Computed values

We ran transition-state theory on ωB97M-V//PBE0-D3(BJ) on the gas-phase reaction Ta(NEt)(OiPr)3 → Ta(NEt)H(OiPr)2 + Me2CO (remark: not checked against measurements; the saddle lies below the separated products) and found that its log10(k∞/s⁻¹) at 200 °C is -7.0, its log10(k∞/s⁻¹) at 300 °C is -3.4 and its log10(k∞/s⁻¹) at 400 °C is -0.9.

When the gas-phase reaction S(OiPr)2 → S(OH)(OiPr) + propene is calculated with transition-state theory on ωB97M-V//PBE0-D3(BJ) (remark: not checked against measurements), the log10(k∞/s⁻¹) at 200 °C is -12.1, the log10(k∞/s⁻¹) at 300 °C is -7.5 and the log10(k∞/s⁻¹) at 400 °C is -4.3.

We ran transition-state theory on r²SCAN-D4//PBE0-D3(BJ) on the gas-phase reaction SnCl3(NHtBu) → SnCl3(NH2) + Me2C=CH2 (remark: not checked against measurements) and found that its log10(k∞/s⁻¹) at 200 °C is -12.3, its log10(k∞/s⁻¹) at 300 °C is -7.6 and its log10(k∞/s⁻¹) at 400 °C is -4.4.

When the gas-phase reaction P(NEt2)3 → PH(NEt2)2 + EtN=CHMe is calculated with transition-state theory on CCSD(T)//PBE0-D3(BJ) (remark: not checked against measurements), the log10(k∞/s⁻¹) at 200 °C is -15.5, the log10(k∞/s⁻¹) at 300 °C is -10.4 and the log10(k∞/s⁻¹) at 400 °C is -6.8.

We ran transition-state theory on PBE0-D3(BJ) on the gas-phase reaction Hf(vinyl)(NMe2)3 → HfH(NMe2)3 + C2H2 (remark: not checked against measurements) and found that its log10(k∞/s⁻¹) at 200 °C is -9.6, its log10(k∞/s⁻¹) at 300 °C is -5.6 and its log10(k∞/s⁻¹) at 400 °C is -2.7.

We ran transition-state theory on CCSD(T)//PBE0-D3(BJ) on the gas-phase reaction Hf(NHiPr)(NMe2)3 → HfH(NMe2)3 + HN=CMe2 (remark: not checked against measurements; the saddle lies below the separated products) and found that its log10(k∞/s⁻¹) at 200 °C is -4.3, its log10(k∞/s⁻¹) at 300 °C is -1.3 and its log10(k∞/s⁻¹) at 400 °C is 0.8.

We ran transition-state theory on PBE0-D3(BJ) on the gas-phase reaction GaMe2(OEt) → GaHMe2 + MeCHO (remark: not checked against measurements; the saddle lies below the separated products) and found that its log10(k∞/s⁻¹) at 200 °C is -1.2, its log10(k∞/s⁻¹) at 300 °C is 1.3 and its log10(k∞/s⁻¹) at 400 °C is 3.2.

When the gas-phase reaction Si(NHEt)(OMe)3 → SiH(OMe)3 + HN=CHMe is calculated with transition-state theory on PBE0-D3(BJ) (remark: not checked against measurements), the log10(k∞/s⁻¹) at 200 °C is -21.6, the log10(k∞/s⁻¹) at 300 °C is -15.5 and the log10(k∞/s⁻¹) at 400 °C is -11.3.

We ran transition-state theory on CCSD(T)//PBE0-D3(BJ) on the gas-phase reaction InH2(NH2) → InH + NH3 (remark: not checked against measurements) and found that its log10(k∞/s⁻¹) at 200 °C is -9.4, its log10(k∞/s⁻¹) at 300 °C is -5.4 and its log10(k∞/s⁻¹) at 400 °C is -2.6.

We ran transition-state theory on PBE0-D3(BJ) on the gas-phase reaction TeH(NiPr2) → Te + HNiPr2 (remark: not checked against measurements; the products need a change of spin) and found that its log10(k∞/s⁻¹) at 200 °C is -1.3, its log10(k∞/s⁻¹) at 300 °C is 1.2 and its log10(k∞/s⁻¹) at 400 °C is 3.0.

When the gas-phase reaction Mg(OtBu)2 → Mg(OH)(OtBu) + Me2C=CH2 is calculated with transition-state theory on CCSD(T)//PBE0-D3(BJ) (remark: not checked against measurements), the log10(k∞/s⁻¹) at 200 °C is -15.5, the log10(k∞/s⁻¹) at 300 °C is -10.2 and the log10(k∞/s⁻¹) at 400 °C is -6.5.

When the gas-phase reaction SiH3(NHiPr) → SiH3(NH2) + propene is calculated with transition-state theory on ωB97M(2)//PBE0-D3(BJ) (remark: not checked against measurements), the log10(k∞/s⁻¹) at 200 °C is -20.2, the log10(k∞/s⁻¹) at 300 °C is -14.3 and the log10(k∞/s⁻¹) at 400 °C is -10.2.